Relaxed structures from a DFT study of C on Si's site near the interface of nitrided SiO2 on the polar faces of 4H-SiC

They can include metastable forms and reference structures, such as a clean host or a free molecule. Learned potentials proposed many of the starting structures, and made any amorphous part.

A periodic cell (C84H3N13O62Si121), relaxed in r2SCAN:
283
Lattice="11.0972 0 0 -0.4268 11.089 0 -0.4669 -0.38 26.8402" pbc="T T T"
C 7.974 0.682 0.542
C 2.041 2.018 0.654
C 6.323 6.525 0.74
C 3.279 7.317 0.672
C 0.192 7.922 0.672
C 10.132 2.908 0.767
C 1.213 5.04 0.83
N 5.006 1.361 0.911
N 7.092 3.593 0.949
N 4.191 4.268 0.946
N 8.369 8.773 0.877
N 5.402 9.557 0.858
N 2.446 10.228 0.931
N 10.542 10.949 0.882
N 9.245 5.803 0.981
Si 7.099 9.993 1.25
Si 1.577 0.303 1.342
Si 9.726 1.112 1.293
Si 6.677 1.887 1.343
Si 3.757 2.569 1.337
Si 5.019 7.854 1.285
Si 1.982 8.539 1.332
Si 10.04 9.269 1.285
Si 0.771 3.304 1.381
Si 8.778 4.114 1.404
Si 5.839 4.767 1.407
Si 2.943 5.511 1.377
Si -0.163 6.228 1.448
Si 8.043 7.061 1.385
Si 4.134 10.744 1.351
C 1.576 0.367 3.234
C 9.681 1.118 3.2
C 6.707 1.845 3.233
C 3.709 2.58 3.237
C 4.986 7.766 3.195
C 1.982 8.49 3.227
C 10.122 9.226 3.2
C 7.125 10.015 3.179
C 4.138 10.722 3.24
C 0.748 3.317 3.258
C 8.832 4.071 3.276
C 5.854 4.819 3.278
C 2.881 5.56 3.258
C -0.122 6.271 3.3
C 7.977 7.042 3.262
Si 8.835 10.473 3.837
Si 6.273 0.128 3.869
Si 3.284 0.86 3.878
Si 0.299 1.593 3.867
Si 8.406 2.339 3.876
Si 5.423 3.08 3.881
Si 2.452 3.821 3.885
Si 10.548 4.544 3.9
Si 7.557 5.313 3.903
Si 4.58 6.052 3.887
Si 1.588 6.775 3.892
Si 9.688 7.523 3.892
Si 6.697 8.284 3.851
Si 3.703 8.997 3.859
Si 0.716 9.729 3.866
C 8.836 10.469 5.746
C 6.275 0.127 5.773
C 3.29 0.864 5.776
C 0.301 1.597 5.763
C 8.412 2.34 5.772
C 5.431 3.084 5.774
C 2.447 3.826 5.776
C 10.55 4.556 5.785
C 7.558 5.312 5.788
C 4.579 6.052 5.779
C 1.588 6.779 5.785
C 9.689 7.525 5.781
C 6.696 8.271 5.761
C 3.71 8.995 5.767
C 0.725 9.728 5.766
Si 1.581 0.362 6.389
Si 9.691 1.1 6.384
Si 6.707 1.85 6.405
Si 3.727 2.592 6.397
Si 0.737 3.325 6.394
Si 8.835 4.073 6.395
Si 5.852 4.814 6.409
Si 2.876 5.552 6.403
Si -0.127 6.291 6.398
Si 7.98 7.038 6.408
Si 4.994 7.773 6.407
Si 2.007 8.503 6.412
Si 10.117 9.247 6.402
Si 7.129 9.988 6.397
Si 4.141 10.72 6.404
C 1.587 0.358 8.273
C 9.693 1.096 8.267
C 6.709 1.854 8.298
C 3.735 2.596 8.281
C 0.739 3.329 8.28
C 8.831 4.08 8.272
C 5.851 4.813 8.302
C 2.88 5.554 8.286
C -0.13 6.299 8.279
C 7.984 7.036 8.305
C 4.995 7.769 8.303
C 2.007 8.503 8.314
C 10.121 9.251 8.3
C 7.129 9.986 8.295
C 4.142 10.719 8.304
Si -0.114 -0.113 8.93
Si 7.989 0.621 8.929
Si 5 1.359 8.934
Si 2.037 2.072 8.882
Si 10.097 2.83 8.863
Si 7.135 3.585 8.931
Si 4.147 4.319 8.941
Si 1.166 5.087 8.885
Si 9.271 5.796 8.929
Si 6.276 6.538 8.939
Si 0.295 8.013 8.947
Si 8.415 8.764 8.936
Si 5.423 9.487 8.941
Si 2.433 10.228 8.949
Si 3.291 7.271 8.95
C 2.049 2.063 10.747
C 10.091 2.83 10.716
C -0.104 -0.103 10.839
C 7.993 0.627 10.831
C 4.998 1.361 10.833
C 7.143 3.59 10.83
C 1.169 5.101 10.751
C 9.277 5.794 10.836
C 6.282 6.539 10.839
C 8.42 8.774 10.834
C 5.42 9.478 10.846
C 4.152 4.323 10.855
C 3.285 7.265 10.861
C 0.285 8.012 10.86
C 2.429 10.223 10.865
Si 0.737 3.329 11.156
Si 9.714 1.138 11.441
Si 6.706 1.866 11.447
Si 8.87 4.057 11.443
Si 7.997 7.043 11.443
Si 1.596 0.389 11.503
Si 3.71 2.594 11.464
Si 5.871 4.816 11.481
Si 2.849 5.535 11.491
Si -0.116 6.272 11.495
Si 4.992 7.745 11.494
Si 1.99 8.49 11.49
Si 10.124 9.275 11.479
Si 7.125 9.994 11.46
Si 4.147 10.721 11.466
C 0.74 3.325 12.882
C 9.732 1.165 13.345
C 6.692 1.878 13.321
C 8.009 7.057 13.311
C 3.696 2.606 13.376
C 8.907 4.044 13.37
C 5.913 4.827 13.4
C 2.831 5.5 13.433
C 4.975 7.717 13.418
C 1.976 8.482 13.379
C 10.122 9.31 13.392
C 7.119 10.005 13.351
C 4.147 10.708 13.361
C 1.601 0.413 13.498
C -0.121 6.252 13.459
Si 0.366 1.834 13.906
Si 8.414 2.351 13.945
Si 2.22 3.732 13.896
Si -0.367 4.38 13.912
Si 7.672 5.33 13.936
Si 3.693 8.979 13.936
Si 6.265 0.155 13.963
Si 3.344 0.883 14.017
Si 5.429 3.122 13.998
Si 9.685 7.588 13.979
Si 6.705 8.259 13.979
Si 8.815 10.547 13.958
Si 4.558 5.958 14.061
Si 1.577 6.731 14.096
Si 0.726 9.742 14.08
C 0.744 3.295 15.204
H 6.714 8.251 15.46
O 3.652 0.962 15.643
O 8.4 2.173 15.588
O 7.969 5.465 15.55
O 3.502 8.939 15.562
O 8.574 10.721 15.601
N 6.316 0.402 15.714
O 4.553 5.672 15.703
N 9.516 7.799 15.698
N 5.382 3.097 15.761
N 0.749 9.435 15.83
N 1.651 6.802 15.881
Si 7.942 0.735 16.224
Si 5.068 1.459 16.313
H 0.73 3.269 16.293
Si 2.147 8.45 16.31
Si 9.002 6.333 16.447
Si 5.018 4.489 16.739
O 10.372 5.449 16.703
Si -0.599 8.796 16.739
Si 0.625 6.255 17.19
O 6.142 5.164 17.703
O 0.042 7.677 17.741
O 7.96 0.817 17.809
O 8.242 6.771 17.776
O 2.592 8.481 17.841
O 4.918 1.517 17.931
O 3.934 3.929 17.853
O 9.878 9.723 17.92
Si 6.891 6.327 18.533
O 1.161 5.656 18.625
O 5.974 7.65 18.721
Si 4.035 2.6 18.793
O 0.32 0.69 18.985
O 2.56 2.007 19.069
Si 7.675 0.342 19.321
Si 10.093 10.47 19.344
Si 2.485 8.871 19.391
O 6.07 10.308 19.369
O 2.116 10.444 19.467
Si 1.775 0.766 19.7
Si 5.558 8.808 19.777
O 7.443 5.749 19.929
O 8.622 10.796 19.856
Si 0.678 6.389 20.035
O 3.966 8.753 20.015
O 10.135 6.214 20.145
O 1.428 7.852 20.093
O 7.454 1.694 20.18
O 4.7 2.838 20.24
O -0.281 9.849 20.714
Si 8.8 5.503 20.776
O 8.948 3.877 20.918
O 6.239 8.409 21.183
O 1.505 0.894 21.311
Si 7.957 2.672 21.385
O 1.194 5.689 21.407
Si 5.133 2.643 21.784
O 6.59 3.329 21.977
Si 0.314 10.71 22.002
O 5.322 1.089 22.221
O 8.506 6.147 22.22
O 7.596 10.402 22.183
O 8.713 1.792 22.522
Si 6.592 9.195 22.538
O 3.998 3.249 22.75
O 10.561 -0.001 22.895
Si 8.989 0.279 23.04
Si 1.244 5.864 23.01
O 1.41 9.985 23
O 5.257 9.795 23.228
O 2.196 7.097 23.45
Si 7.667 6.6 23.503
O 7.324 8.172 23.516
Si 5.167 0.191 23.558
O 1.819 4.478 23.582
O 6.282 5.767 23.636
O -0.184 6.125 23.707
O 3.563 0.181 23.821
Si 3.163 3.735 24.037
C 2.093 10.434 24.151
O 8.566 -0.051 24.586
O 4.49 7.422 24.634
Si 2.907 7.748 24.737
O 6.057 0.803 24.802
O 4.121 4.767 24.834
Si 5.198 5.968 24.812
O 8.558 6.417 24.821
O 2.579 9.336 24.841
O 1.647 0.049 24.98
O 2.64 2.542 25
Si 10.072 5.99 25.085
O -0.048 2.028 25.182
O 8.256 2.309 25.326
O 10.005 4.386 25.411
Si 7.546 0.822 25.508
Si 1.475 1.573 25.594
Si 9.743 2.828 25.779
O 2.446 6.961 26.095
O -0.349 7.096 26.107
O 6.066 5.977 26.171
H 0.776 4.67 26.579

A periodic cell (C84H3N13O62Si121), relaxed in r2SCAN:
283
Lattice="11.0972 0 0 -0.4268 11.089 0 -0.4669 -0.38 26.8402" pbc="T T T"
C 7.999 0.702 0.573
C 3.358 7.459 0.617
C 2.025 2.071 0.659
C 0.233 7.969 0.699
C 10.112 2.967 0.768
C 1.215 5.087 0.817
C 6.33 6.59 0.757
N 5.016 1.415 0.908
N 7.103 3.642 0.949
N 4.2 4.32 0.934
N 8.387 8.815 0.89
N 5.43 9.608 0.879
N 2.463 10.301 0.91
N 10.548 11.004 0.897
N 9.258 5.853 0.991
Si 1.58 0.355 1.344
Si 9.732 1.159 1.31
Si 6.692 1.931 1.341
Si 3.762 2.624 1.328
Si 2.961 5.585 1.309
Si 5.05 7.921 1.343
Si 2.011 8.607 1.314
Si 10.061 9.316 1.28
Si 7.122 10.034 1.279
Si 0.76 3.36 1.383
Si 8.781 4.166 1.421
Si 5.848 4.817 1.399
Si 8.057 7.108 1.397
Si 4.151 10.799 1.351
Si -0.148 6.279 1.459
C 1.588 0.411 3.236
C 9.693 1.163 3.212
C 6.718 1.887 3.232
C 3.716 2.627 3.229
C 2.894 5.624 3.218
C 5.006 7.819 3.231
C 2.005 8.538 3.216
C 10.137 9.266 3.202
C 7.141 10.053 3.2
C 4.15 10.769 3.242
C 0.751 3.363 3.257
C 8.837 4.115 3.289
C 5.863 4.867 3.274
C -0.111 6.31 3.309
C 7.989 7.084 3.274
Si 8.851 10.513 3.846
Si 6.285 0.17 3.876
Si 3.294 0.905 3.878
Si 0.31 1.635 3.872
Si 8.415 2.38 3.884
Si 5.432 3.124 3.877
Si 2.461 3.876 3.866
Si 10.555 4.586 3.909
Si 7.563 5.356 3.911
Si 4.587 6.098 3.885
Si 1.602 6.823 3.882
Si 9.7 7.564 3.898
Si 6.715 8.325 3.875
Si 3.715 9.045 3.87
Si 0.731 9.769 3.864
C 6.282 0.16 5.779
C 3.297 0.899 5.776
C 0.309 1.631 5.767
C 8.418 2.372 5.778
C 5.437 3.118 5.772
C 2.454 3.866 5.765
C 10.555 4.588 5.791
C 7.562 5.345 5.795
C 4.583 6.084 5.779
C 1.597 6.814 5.781
C 9.696 7.556 5.788
C 6.705 8.302 5.779
C 3.716 9.03 5.776
C 0.735 9.759 5.766
C 8.846 10.501 5.754
Si 1.589 0.393 6.391
Si 9.698 1.131 6.388
Si 6.711 1.882 6.409
Si 3.732 2.627 6.395
Si 0.745 3.358 6.394
Si 8.839 4.104 6.401
Si 5.855 4.845 6.412
Si 2.881 5.586 6.404
Si -0.118 6.323 6.401
Si 7.987 7.067 6.418
Si 4.999 7.803 6.414
Si 2.014 8.534 6.417
Si 10.126 9.277 6.407
Si 7.137 10.02 6.406
Si 4.146 10.754 6.41
C 1.589 0.379 8.275
C 9.696 1.118 8.27
C 6.71 1.878 8.302
C 3.736 2.62 8.281
C 0.744 3.352 8.281
C 8.833 4.103 8.277
C 5.851 4.835 8.307
C 2.883 5.576 8.29
C -0.125 6.321 8.284
C 7.987 7.056 8.314
C 4.997 7.788 8.31
C 2.01 8.523 8.319
C 10.125 9.272 8.304
C 7.132 10.008 8.303
C 4.144 10.741 8.31
Si -0.111 -0.094 8.932
Si 7.991 0.643 8.932
Si 5 1.38 8.936
Si 2.04 2.092 8.885
Si 10.1 2.851 8.863
Si 7.135 3.607 8.935
Si 4.149 4.34 8.949
Si 1.17 5.107 8.891
Si 9.275 5.817 8.933
Si 6.276 6.557 8.949
Si 8.418 8.783 8.941
Si 5.424 9.505 8.948
Si 3.292 7.29 8.96
Si 0.297 8.033 8.953
Si 2.433 10.246 8.954
C 10.091 2.841 10.715
C -0.107 -0.094 10.841
C 7.99 0.638 10.831
C 4.993 1.37 10.835
C 2.048 2.072 10.75
C 7.14 3.603 10.835
C 1.17 5.111 10.758
C 9.277 5.806 10.839
C 8.419 8.782 10.838
C 4.15 4.332 10.866
C 6.278 6.547 10.852
C 3.282 7.274 10.875
C 0.283 8.021 10.867
C 5.416 9.484 10.853
C 2.424 10.231 10.869
Si 0.736 3.338 11.159
Si 9.712 1.147 11.437
Si 6.7 1.876 11.444
Si 8.869 4.068 11.44
Si 7.994 7.05 11.45
Si 1.591 0.396 11.507
Si 3.706 2.602 11.471
Si 5.867 4.823 11.499
Si 2.849 5.544 11.507
Si -0.117 6.28 11.499
Si 4.988 7.75 11.514
Si 1.986 8.498 11.503
Si 10.122 9.282 11.486
Si 7.124 10.001 11.458
Si 4.141 10.726 11.466
C 0.737 3.325 12.885
C 9.727 1.167 13.337
C 6.683 1.877 13.315
C 8.001 7.054 13.318
C 7.115 10.002 13.346
C 3.688 2.602 13.386
C 8.903 4.047 13.359
C 5.906 4.819 13.428
C 4.968 7.709 13.449
C 1.966 8.48 13.396
C 10.114 9.307 13.403
C 4.136 10.703 13.357
C 1.59 0.41 13.504
C 2.827 5.497 13.456
C -0.127 6.249 13.461
Si 6.257 0.147 13.943
Si 0.358 1.834 13.908
Si 8.406 2.355 13.923
Si 2.212 3.728 13.908
Si -0.374 4.377 13.911
Si 7.67 5.325 13.945
Si 3.332 0.875 14.016
Si 5.42 3.108 14.017
Si 9.678 7.579 13.983
Si 6.702 8.259 13.989
Si 3.683 8.976 13.953
Si 8.809 10.55 13.953
Si 4.552 5.938 14.112
Si 1.566 6.724 14.114
Si 0.715 9.739 14.099
C 0.73 3.291 15.208
H 6.727 8.263 15.47
O 3.631 0.927 15.644
O 8.382 2.19 15.562
O 7.989 5.441 15.556
O 3.48 8.945 15.579
O 8.567 10.738 15.593
N 6.306 0.375 15.686
N 9.512 7.767 15.7
N 5.359 3.046 15.785
O 4.54 5.601 15.758
N 1.633 6.789 15.899
N 0.729 9.426 15.858
Si 7.92 0.751 16.184
Si 5.053 1.403 16.311
H 0.711 3.262 16.297
Si 2.132 8.432 16.325
Si 9.012 6.306 16.465
Si -0.632 8.771 16.746
Si 5.037 4.416 16.799
O 10.382 5.433 16.753
Si 0.628 6.252 17.24
O 6.216 5.078 17.698
O 7.89 0.895 17.761
O 8.248 6.749 17.794
O 0.026 7.678 17.765
O 4.92 1.404 17.932
O 2.604 8.384 17.851
O 9.721 9.649 17.896
O 4.049 3.84 18.008
Si 6.895 6.279 18.53
O 5.881 7.546 18.627
O 2.436 1.912 18.74
O 1.179 5.663 18.681
O 0.211 0.638 18.817
Si 3.972 2.414 18.81
Si 7.51 0.343 19.218
O 5.979 10.239 19.186
Si 9.929 10.488 19.264
Si 2.45 8.82 19.386
O 2.043 10.386 19.366
Si 1.687 0.713 19.487
Si 5.527 8.741 19.668
O 8.904 -0.211 19.792
O 7.439 5.753 19.954
O 3.943 8.707 20.025
O 7.138 1.625 20.123
Si 0.683 6.341 20.121
O 1.34 7.865 20.1
O 10.17 5.913 20.223
O 4.337 2.27 20.386
O -0.446 9.938 20.655
Si 8.74 5.364 20.84
O 6.42 8.368 20.958
O 1.475 0.939 21.096
O 8.55 3.743 21.087
Si 7.55 2.496 21.436
O 1.3 5.841 21.548
Si 0.587 -0.198 21.846
Si 4.636 2.278 21.993
O 6.133 2.904 22.113
O 8.151 9.953 22.204
O 8.596 6.109 22.258
Si 6.822 9.061 22.344
O 8.245 1.516 22.509
O 3.588 3.289 22.681
O 10.541 0.458 22.764
O 4.455 0.873 22.841
O 5.624 10.025 22.763
Si 8.979 0.185 23.028
O 1.076 10.132 22.977
Si 1.366 6.231 23.129
Si 7.742 6.505 23.549
O 2.161 7.608 23.488
O 7.084 7.959 23.452
Si 5.107 -0.294 23.797
O 6.558 5.433 23.773
O -0.117 6.263 23.752
O 2.084 5.019 23.898
Si 3.15 3.861 24.117
O 4.577 7.078 24.174
C 0.829 10.335 24.297
O 3.707 9.613 24.456
O 8.588 -0.129 24.583
Si 3.31 7.996 24.582
O 1.822 0.381 24.73
Si 5.342 5.783 24.773
O 6.038 0.462 24.933
O 4.42 4.474 24.903
O 8.656 6.608 24.86
O 0.236 9.561 24.985
O 2.473 2.77 25.084
Si 10.13 6.056 25.107
O -0.144 2.054 25.195
O 8.202 2.244 25.319
O 9.93 4.427 25.354
Si 7.554 0.718 25.524
Si 1.389 1.709 25.617
Si 9.653 2.871 25.774
O 2.792 7.386 26.021
O 6.013 6.199 26.175
O -0.223 7.052 26.176
H 0.74 4.698 26.566

A periodic cell (C84H3N13O62Si121, charge +1, net moment 1 μB), relaxed in r2SCAN:
283
Lattice="11.0972 0 0 -0.4268 11.089 0 -0.4669 -0.38 26.8402" pbc="T T T"
C 7.972 0.683 0.539
C 2.04 2.018 0.651
C 6.322 6.524 0.734
C 3.277 7.316 0.663
C 0.191 7.921 0.665
C 10.131 2.909 0.762
C 1.212 5.039 0.827
N 5.005 1.361 0.909
N 7.091 3.592 0.947
N 4.189 4.267 0.945
N 8.368 8.773 0.875
N 5.401 9.558 0.856
N 2.446 10.229 0.929
N 10.541 10.949 0.88
N 9.243 5.803 0.981
Si 7.098 9.995 1.24
Si 1.576 0.305 1.333
Si 9.724 1.114 1.284
Si 6.677 1.886 1.335
Si 3.755 2.568 1.328
Si 5.018 7.856 1.275
Si 1.981 8.541 1.324
Si 10.04 9.271 1.276
Si 4.133 10.745 1.342
Si 0.77 3.303 1.373
Si 8.777 4.112 1.395
Si 5.837 4.766 1.399
Si 2.942 5.509 1.37
Si -0.164 6.227 1.44
Si 8.043 7.062 1.378
C 1.575 0.366 3.231
C 9.681 1.118 3.196
C 6.706 1.845 3.229
C 3.709 2.58 3.234
C 4.985 7.766 3.19
C 1.982 8.489 3.222
C 10.122 9.225 3.196
C 7.125 10.015 3.175
C 4.137 10.722 3.236
C 0.748 3.317 3.255
C 8.831 4.07 3.273
C 5.853 4.819 3.275
C 2.88 5.56 3.255
C -0.123 6.27 3.296
C 7.976 7.042 3.26
Si 6.696 8.285 3.845
Si 8.833 10.475 3.83
Si 6.272 0.129 3.863
Si 3.282 0.861 3.872
Si 0.297 1.594 3.861
Si 8.405 2.34 3.869
Si 5.422 3.081 3.875
Si 2.451 3.821 3.879
Si 10.546 4.543 3.894
Si 7.555 5.313 3.897
Si 4.578 6.053 3.881
Si 1.586 6.774 3.886
Si 9.687 7.524 3.886
Si 3.702 8.999 3.853
Si 0.714 9.731 3.86
C 8.836 10.467 5.742
C 6.275 0.126 5.77
C 3.29 0.863 5.773
C 0.301 1.596 5.76
C 8.412 2.338 5.768
C 5.432 3.083 5.771
C 2.448 3.825 5.773
C 10.55 4.554 5.781
C 7.558 5.311 5.785
C 4.58 6.051 5.775
C 1.588 6.778 5.782
C 9.688 7.524 5.778
C 6.695 8.269 5.758
C 3.71 8.993 5.764
C 0.725 9.726 5.763
Si 1.582 0.36 6.385
Si 9.692 1.097 6.379
Si 6.708 1.847 6.401
Si 3.729 2.59 6.394
Si 0.739 3.323 6.39
Si 8.836 4.07 6.391
Si 5.854 4.811 6.405
Si 2.878 5.55 6.399
Si -0.126 6.288 6.395
Si 7.981 7.035 6.404
Si 4.996 7.77 6.404
Si 2.008 8.5 6.409
Si 10.118 9.244 6.399
Si 7.13 9.985 6.394
Si 4.142 10.718 6.401
C 1.585 0.357 8.271
C 9.691 1.096 8.264
C 6.708 1.855 8.296
C 3.734 2.596 8.279
C 0.738 3.329 8.277
C 8.83 4.08 8.27
C 5.851 4.813 8.299
C 2.88 5.553 8.283
C -0.132 6.299 8.277
C 7.983 7.035 8.302
C 4.994 7.769 8.301
C 2.006 8.502 8.312
C 10.12 9.251 8.297
C 7.128 9.986 8.293
C 4.141 10.719 8.302
Si -0.113 -0.116 8.931
Si 7.99 0.619 8.93
Si 5.002 1.357 8.935
Si 2.039 2.07 8.883
Si 10.098 2.827 8.862
Si 7.136 3.583 8.931
Si 4.15 4.318 8.942
Si 1.169 5.085 8.885
Si 9.272 5.794 8.93
Si 6.277 6.536 8.94
Si 0.295 8.011 8.948
Si 8.416 8.761 8.937
Si 5.424 9.485 8.943
Si 3.292 7.269 8.951
Si 2.434 10.225 8.951
C 2.049 2.063 10.747
C 10.089 2.83 10.714
C 1.168 5.103 10.749
C -0.105 -0.103 10.838
C 7.991 0.628 10.83
C 4.997 1.361 10.832
C 7.142 3.591 10.829
C 9.276 5.795 10.836
C 6.28 6.539 10.838
C 8.418 8.774 10.832
C 5.418 9.479 10.845
C 4.151 4.324 10.854
C 3.284 7.265 10.86
C 0.283 8.011 10.859
C 2.428 10.224 10.864
Si 0.732 3.333 11.158
Si 9.71 1.14 11.446
Si 8.867 4.06 11.449
Si 7.994 7.045 11.447
Si 1.592 0.392 11.51
Si 6.702 1.87 11.452
Si 3.707 2.598 11.47
Si 5.868 4.819 11.488
Si 2.846 5.538 11.497
Si -0.12 6.274 11.502
Si 4.988 7.747 11.5
Si 1.986 8.492 11.495
Si 10.12 9.277 11.485
Si 7.122 9.996 11.465
Si 4.143 10.724 11.471
C 0.74 3.323 12.882
C 9.731 1.165 13.345
C 6.691 1.879 13.322
C 8.008 7.058 13.312
C 3.696 2.607 13.376
C 8.908 4.043 13.37
C 5.913 4.827 13.401
C 2.83 5.499 13.433
C 4.975 7.717 13.419
C 1.975 8.482 13.378
C 10.121 9.31 13.392
C 7.117 10.005 13.352
C 4.146 10.709 13.361
C 1.6 0.412 13.497
C -0.121 6.251 13.459
Si 0.364 1.835 13.911
Si 2.217 3.733 13.902
Si -0.368 4.38 13.921
Si 7.672 5.332 13.942
Si 3.69 8.98 13.942
Si 6.263 0.157 13.971
Si 3.342 0.885 14.023
Si 8.411 2.352 13.952
Si 5.428 3.124 14.008
Si 9.683 7.59 13.986
Si 6.703 8.26 13.985
Si 8.812 10.548 13.965
Si 4.556 5.958 14.069
Si 1.576 6.734 14.106
Si 0.724 9.741 14.087
C 0.742 3.294 15.206
H 6.711 8.252 15.465
O 3.651 0.965 15.645
O 8.4 2.173 15.591
O 7.971 5.466 15.551
O 3.499 8.942 15.563
O 8.571 10.723 15.602
N 6.314 0.405 15.716
O 4.55 5.67 15.704
N 9.513 7.803 15.699
N 5.381 3.099 15.764
N 0.747 9.434 15.83
N 1.654 6.804 15.882
Si 7.94 0.735 16.234
Si 5.066 1.461 16.322
H 0.728 3.267 16.295
Si 2.146 8.453 16.319
Si 9.004 6.334 16.453
Si 5.018 4.492 16.749
O 10.376 5.45 16.693
Si -0.602 8.799 16.745
Si 0.627 6.254 17.195
O 6.146 5.169 17.702
O 0.042 7.677 17.738
O 7.956 0.818 17.815
O 8.244 6.771 17.779
O 2.591 8.488 17.846
O 4.916 1.52 17.936
O 3.932 3.929 17.855
O 9.879 9.727 17.921
Si 6.893 6.328 18.541
O 1.163 5.655 18.625
O 5.978 7.652 18.723
Si 4.035 2.603 18.803
O 0.325 0.689 18.987
O 2.562 2.009 19.078
Si 7.675 0.341 19.331
Si 2.487 8.873 19.4
O 6.068 10.309 19.373
Si 10.095 10.472 19.35
O 2.121 10.445 19.477
Si 1.777 0.766 19.709
Si 5.56 8.807 19.782
O 7.446 5.746 19.932
O 8.623 10.794 19.858
Si 0.681 6.386 20.039
O 3.968 8.746 20.018
O 10.139 6.211 20.145
O 1.427 7.849 20.093
O 7.457 1.695 20.186
O 4.708 2.846 20.242
O -0.279 9.848 20.716
Si 8.805 5.502 20.78
O 8.952 3.877 20.924
O 6.243 8.408 21.186
O 1.504 0.895 21.319
Si 7.962 2.672 21.391
O 1.201 5.684 21.407
Si 5.138 2.645 21.788
O 6.596 3.328 21.986
Si 0.315 10.707 22.006
O 5.321 1.088 22.219
O 8.512 6.153 22.221
O 7.596 10.404 22.186
O 8.72 1.791 22.526
Si 6.593 9.195 22.54
O 4.002 3.251 22.753
O 10.564 -0.007 22.903
Si 8.993 0.277 23.04
Si 1.251 5.862 23.009
O 1.412 9.982 23.004
O 5.257 9.795 23.23
O 2.205 7.094 23.447
Si 7.669 6.604 23.502
O 7.325 8.175 23.521
Si 5.165 0.19 23.555
O 1.821 4.477 23.589
O 6.285 5.768 23.635
O -0.178 6.129 23.705
O 3.562 0.181 23.824
Si 3.167 3.735 24.038
C 2.095 10.432 24.151
O 8.569 -0.049 24.589
O 4.494 7.421 24.65
Si 2.911 7.748 24.733
O 6.054 0.804 24.802
O 4.124 4.765 24.841
Si 5.202 5.965 24.81
O 8.56 6.417 24.822
O 2.583 9.335 24.845
O 1.648 0.046 24.985
O 2.643 2.542 25.005
Si 10.074 5.99 25.076
O -0.049 2.027 25.18
O 8.253 2.313 25.326
O 10.009 4.388 25.413
Si 7.544 0.825 25.499
Si 1.475 1.573 25.586
Si 9.743 2.829 25.77
O 2.442 6.959 26.093
O -0.346 7.097 26.106
O 6.073 5.971 26.17
H 0.776 4.669 26.576
